Q: What does HSE06 on r²SCAN geometries give for a Ga atom (bonded to 4 O; 3.69 Å from the defect) at interstitial H (charge -1; as a hydroxyl; nearest metals Ga at 2.5 Å, Ga at 2.8 Å, Ga at 2.8 Å, Ga at 2.8 Å and Zn at 3.2 Å) in amorphous Ga-Zn oxide (Ga:Zn = 5:1) (remark: such values missed their lab check; a learned potential made the glass; metals trap two of the electrons)?
A: The quadrupole coupling C_Q of ⁷¹Ga is 27.3 MHz.

Q: What does HSE06 give for a defect pair of an interstitial F atom and a Si substitutional (F$_{i}$–Si$_{Ge}$) in Ge (at the measured lattice, charge +1, C1 symmetry, local vibrational mode: the 2nd highest of 4, an asymmetric Ge-Si-Ge stretch)?
A: The harmonic wavenumber (64-site cell, one k-point) is 422 cm-1.

Q: What does r²SCAN-D4//ωB97X-D3(BJ) give for the gas-phase abstraction reaction of Ga(C$_2$H$_5$)$_3$ with NH$_2$ to give Ga(C$_2$H$_4$)(C$_2$H$_5$)$_2$ and NH$_3$?
A: The reaction enthalpy at 298 K is -76.1 kJ/mol.

Task: estimate the r²SCAN+rVV10 result for the reaction O-H* + InEt3 → O-InEt2* + C2H6 (first ligand exchange) on amorphous InGaZnO$_4$ with a surface OH density of 6.9 nm⁻² (lateral cell size 1.16 nm²) (remark: one patch of a glass that a learned potential made).
Answer: H-C distance at the transition state (a bond that the reaction forms) 1.40 Å, In-O distance at the transition state (a bond that the reaction forms) 3.07 Å, O-H distance at the transition state (a bond that the reaction breaks) 1.23 Å, In-C distance at the transition state (a bond that the reaction breaks) 2.45 Å and lower bound on the transition state's imaginary frequency 1043 cm-1

Q: What does harmonic transition-state theory on rev-vdW-DF2 give for the elementary step RuF5* → RuF4* + F* on F-covered Ru(0001) with 11.8 preadsorbed F atoms per nm² (slab area 1.02 × 10⁻¹⁴ cm² per cell) (remark: this method missed its lab check on clean surfaces' barriers; the barrier may be too high, as the path starts above the reactants' lowest state; may be too fast, as any rise to the separated fragments isn't counted)?
A: The log10 of the reaction probability per collision from the gas (300 °C, if the layer doesn't block it) is -11.6.

Q: What does r²SCAN+rVV10 give for Co_6 cluster on the clean AlN(10$\bar{1}$0) surface (best structure from the search, no reaction with the substrate) (remark: this method missed its lab check; a larger cell may hold a lower, longer shape; the program warned about an electronic state; the flat form isn't level)?
A: The energy to detach one atom as an isolated adatom is 1.05 eV.

Task: estimate the DD-PBE0 on HSE06 geometries result for a defect pair of an interstitial H atom and Sr incorporated on the Hf sublattice (H$_{i}$–Sr$_{Hf}$) in HfO$_2$ (#29) (charge state 0, total spin 1/2, approximate point group C1) (remark: this charge is never the stable one; the electron may be partly the host's own).
Answer: net spin on all the H atoms 0.00 electrons, net spin on all the Hf atoms -0.02 electrons, net spin on all the O atoms 1.00 electrons and net spin on all the Sr atoms 0.02 electrons

Q: What does r²SCAN+rVV10//rev-vdW-DF2 give for the reaction Ni(tmeda)Cl* + Al(CH3)2Cl2* → Ni(tmeda)(CH3)Cl* + Al(CH3)Cl2* on Al-terminated NiAl(100) (tmeda: tetramethylethylenediamine) (remark: this method puts whole depositions too far uphill; a bond is so stretched that an adsorbate may be little more than its pieces)?
A: The reaction energy (each species adsorbed separately) is 0.37 eV.

Task: estimate the PBE0-D3(BJ)/SMD//B3LYP-D4 result for Ge–O bond cleavage in Ge(OH)$_3$-OSiH$_3$ (a cluster model of SiGe oxide) by H$_3$PO$_4$ in aqueous solution (2 additional explicit water molecules, 1 M etchant, associative mechanism) (remark: this method missed its lab check).
Answer: Gibbs energy of the reactant complex relative to the separated reactants (25 °C) 12.1 kJ/mol, Gibbs energy of the first transition state relative to the separated reactants (Ge-O forms, 25 °C) 21.1 kJ/mol, Gibbs energy of the first intermediate relative to the separated reactants (adduct, 25 °C) 9.7 kJ/mol, Gibbs energy of the second intermediate relative to the separated reactants (adduct, 25 °C) 37.3 kJ/mol, Gibbs energy of the third transition state relative to the separated reactants (Ge-O breaks, 25 °C) 40.5 kJ/mol and Gibbs energy of the product complex relative to the separated reactants (25 °C) 9.4 kJ/mol

Q: What does B2GP-PLYP-D3(BJ)//ωB97X-D3(BJ) give for the gas-phase dissociative ionization e⁻ + ZrPh(OMe)3 → ZrPh(OMe)2⁺ (rearranged) + OCH3 + 2 e⁻ (remark: not checked against measurements)?
A: The thermochemical threshold energy at 0 K is 10.69 eV.

Task: estimate the transition-state theory with Eckart tunneling on PW6B95-D3(BJ)//ωB97X-D3(BJ) result for the protonolysis reaction SiHI$_2$NH$_2$(g) + NH$_3$(g) → SiI$_2$(NH$_2$)$_2$(g) + H$_2$(g) (remark: the same calculation in ωB97M-V missed its lab check on rates).
Answer: log10 of the rate constant in cm³ molecule⁻¹ s⁻¹ (100 °C, high-pressure limit) -31.3, log10 of the rate constant in cm³ molecule⁻¹ s⁻¹ (200 °C, high-pressure limit) -27.9, log10 of the rate constant in cm³ molecule⁻¹ s⁻¹ (300 °C, high-pressure limit) -25.6 and log10 of the rate constant in cm³ molecule⁻¹ s⁻¹ (400 °C, high-pressure limit) -23.9

Q: What does r2SCAN give for monoclinic CoGe (remark: not checked against measurements)?
A: The ballistic conductance per area (across the (001) plane) is 0.433 ×10¹⁵ S/m², the ballistic conductance per area (across the (100) plane) is 0.337 ×10¹⁵ S/m², the ballistic conductance per area (across the (010) plane) is 0.944 ×10¹⁵ S/m², the ballistic conductance per area (across the (110) plane) is 0.904 ×10¹⁵ S/m², the ballistic conductance per area (across the (101) plane) is 0.420 ×10¹⁵ S/m² and the ballistic conductance per area (across the (011) plane) is 0.833 ×10¹⁵ S/m².